With r2SCAN+U ΔSCF, scaled to measurement, we obtain for SrAlSiN3 (Pmc21, orthorhombic) an estimated energy of Ce³⁺'s lowest 4f-5d absorption of 2.68 eV.
Calculations on Ba7Sr8MnO16 (C2/m, monoclinic) with r2SCAN0 yield a density of 5.55 g/cm³ and an energy above competing phases of 72 meV/atom.